At the PBEsol ΔSCF on r2SCAN+rVV10 geometries level, an O atom (in OH; bonded to H, and to C of the surface) of reacted atomic O (turned into OH (with H from the slab, on C)) on diamond(100)-(2×1), with one H on each dimer atom (0.99 nm⁻² coverage) (remark: other products may be lower) shows an O 1s binding energy (referenced to the vacuum level of the adsorbate-free surface, calibrated to one measured line) of 536.75 eV.
At the RPBE level, Si diffusion in bulk Ru (remark: the same calculation in r2SCAN missed its lab check) shows an energy of Si in the substitutional position above its ground-state configuration there of 0.00 eV and an energy of substitutional Si paired with an Ru-site vacancy, relative to the lowest-energy Si state there of 2.38 eV.
According to r2SCAN + transition-state theory, oxygen vacancy in amorphous indium–gallium oxide (In:Ga atomic ratio 1:5) (N = 180 atoms, sample 6) (remark: a learned potential made the glass; not checked against measurements; corrected for the glass's own relaxation) has a log10 D (cm²/s) at 200 °C, E_F at the CBM, with trapping in charge state 0 of -21.4, a log10 D (cm²/s) at 300 °C, E_F at the CBM, with trapping in charge state 0 of -17.8 and a log10 D (cm²/s) at 400 °C, E_F at the CBM, with trapping in charge state 0 of -15.3.
At the DD-RSH-CAM level, Pd_{Zn} in zinc-blende ZnS shows a most positive stable charge state of 1 e and a lowest charge state that is stable of -2 e.